Simulation summary

| formula | symmetry | method | DMC cohesive energy [eV per atom] | measured |
|---|---|---|---|---|
| Ba(BrO3)2·H2O | C2/c | diffusion Monte Carlo on cohesion (with LDA's fixed nodes) | 3.19 | - |
| Mg2C | Fm-3m | diffusion Monte Carlo on cohesion (with LDA's fixed nodes) | 3.39 | - |
| hilgardite-1A (Ca₂B₅O₉Cl·H₂O) | P1 | diffusion Monte Carlo on cohesion (with LDA's fixed nodes) | 6.00 | - |
| monoclinic Ba₆N₃H₂Br | C2/m | diffusion Monte Carlo on cohesion (with LDA's fixed nodes) | 3.51 | - |
| orthorhombic CuNa₂As | Cmcm | diffusion Monte Carlo on cohesion (with LDA's fixed nodes) | 2.54 | - |
| monoclinic Cs₂KCO₃F | C2 | diffusion Monte Carlo on cohesion (with LDA's fixed nodes) | 4.54 | - |
| NaCl-type calcium selenide | - | diffusion Monte Carlo on cohesion (with LDA's fixed nodes) | 4.57 | cohesive energy = 185 kcal/mol (six-coordinate structure) |
| orthorhombic cesium tetrafluorobromate | Immm | diffusion Monte Carlo on cohesion (with LDA's fixed nodes) | 2.55 | - |
| rock-salt NaCl | Fm-3m | diffusion Monte Carlo on cohesion (with LDA's fixed nodes) | 3.35 | cohesive energy = 3.23 eV per atom (thermodynamic cycle) |
| Ba3(BO3)2 | R-3c | diffusion Monte Carlo on cohesion (with LDA's fixed nodes) | 6.14 | - |
| Mg2P2Se6 | R-3 | diffusion Monte Carlo on cohesion (with LDA's fixed nodes) | 3.27 | - |
| hexagonal SrNaPO₄ | P6₁ | diffusion Monte Carlo on cohesion (with LDA's fixed nodes) | 5.36 | - |